{"formula": "Si(100)-(2×1), with one H on each dimer atom", "case": "band of the antisymmetric Mo-O stretch of O bonded to Mo (one mode per cell) at the reacting site after the step Si-H* + MoO2Cl2 → Si-MoO2Cl* + HCl, 1.2 nm² cell", "xc": "DFT (PBEsol)", "remark": "another conformer than in r2SCAN+rVV10; the product may have lower forms", "harmonic wavenumber [cm-1]": 964}